First-principles data

formula & system & functional & Si-N Wiberg bond order (bond to the leaving group) & intrinsic atomic orbital charge on the central Si [e] & intrinsic atomic orbital charge on the leaving N [e] \\
\hline
TS3 of aqueous Si-N bond cleavage in Si(CH$_{3}$)$_{2}$(NH$_{2}$)-NHSiH$_{3}$ (a SiCN cluster model) by H$_{3}$PO$_{4}$ with H$_{3}$O⁺ & 3 further explicit waters, etchant at 1 mol/L, its parts already together, associative path; at this point: Si-N breaks & ωB97M-V/SMD//B3LYP-D4 & 0.09 & 1.65 & -1.00 \\